First-principles data

| formula | case | method | remark | segregation energy relative to a substitutional site in bulk Rh (negative = favorable segregation) [eV] |
|---|---|---|---|---|
| P at the Σ5 (001) twist grain boundary in fcc Rh | substituting for Rh 1.1 Å from the boundary plane, one solute atom per 0.72 nm² | r2SCAN | this method missed its lab check | -1.25 |